First-principles data

At the r2SCAN+SOC level, the P(N) defect in CN2Nb2W (space group P-6m2) (substitution level 1/8) shows a density of states within about 0.4 eV of the Fermi energy of 0.230 states/eV per atom. According to GGA-PBEsol, the (110) surface plane of CuScSeSrTe2 (space group Cmcm) (film thickness 11.9 Å) has a surface energy σ of 0.54 J/m^2. According to GGA-PBEsol, the neutral V(Cu) defect in Cu2NbSi4Zr (space group P4mm) (vs. pure elements, 32 atoms/cell) has a formation energy of 1.31 eV. At the r²SCAN level, the neutral Y(Hf) defect in HfSbY (space group P4/nmm) (vs. pure elements, 24 atoms/cell) shows a formation energy of 0.01 eV. At the r²SCAN level, Co substituting for Si in Hf5Si3 (space group P63/mcm) (1 in 12) shows a substitution energy E_sub of 2.16 eV. According to BEEF-vdW, the (11-20) surface of AcCuTeO6 (space group P312) (10.4 Å film) has a maximum spin magnetic moment on a single atom of 0.866 Bohr magnetons. At the LDA level, bcc V shows a density of states within about 0.4 eV of the Fermi energy of 1.643 states/eV per atom. According to SCAN0, Sn2As2Te5 (space group P-3m1) (remark: doubtful) has a calculated largest eigenvalue gap in the neighborhood of the Fermi level of 0.793 eV and a calculated highest occupied to lowest unoccupied eigenvalue gap of 0.793 eV. According to GGA-PBEsol, a neutral Ga-on-Sb antisite (site 2 of 2) in Ga3PSb2 (space group R3) (24-atom cell, from the pure elements) has a formation energy of 1.14 eV. At the HSE06 level, the (010) surface plane of NiRh4Zn (space group C2/m) (film thickness 15.7 Å) shows a WF of 4.18 eV. According to SCAN+rVV10, AuAsTe (space group C2/m) (remark: doubtful: it includes the strain energy of another functional's geometry) has a formation enthalpy of -0.02 eV atom⁻¹. At the MS1 level, the (10-10) surface plane of InPd2Sr (space group P63/mmc) (film thickness 4.0 Å) shows a calculated energy band gap of 0.00 eV. According to r²SCAN, NiPtRuTi (space group Pmmm) has a calculated energy band gap of 0.00 eV. According to GGA-PBEsol, AsLaNZn (space group R3m) has a density of states within about 0.2 eV of the Fermi energy of 0.844 states/eV per atom, a mean carrier speed at the Fermi energy of 2.615 10⁵ m/s, an isotropic shear modulus μ (Hill approximation) of 22.63 GPa, a Hill-averaged Young's modulus of 61.99 GPa, a c11 of 117.0 GPa and a c12 of 90.55 GPa. At the optB88-vdW level, the (100) surface plane of marcasite FeS2 (space group Pnnm) (film thickness 11.0 Å) (remark: doubtful: it includes the strain energy of another functional's geometry) shows a surface energy σ of 2.10 J/m^2. According to PET-OMat-S (machine-learned potential), the neutral V(Bi) defect in Bi2Cl2MgMnS4 (space group C2/m) (vs. pure elements, 30 atoms/cell) (remark: not the ground state) has a formation energy of 1.51 eV.